| formula | space group | method | theoretical density [g/cm^3] | energy of cohesion [eV atom⁻¹] |
|---|---|---|---|---|
| B6N4O4Sr | No. 5 | r2SCAN | 2.85 | 6.71 |